First-principles data

We ran r2SCAN+rVV10 on Fe2Ni3 (space group R-3m, no. 166) (under biaxial strain of +1.5% in the (0001) plane) and found that its D(E) averaged from about 0.2 eV below to about 0.2 eV above EF is 0.993 states/eV per atom, its near-EF spin polarization is -72.71 % and its largest single-site spin moment (m_max) is 2.810 μB.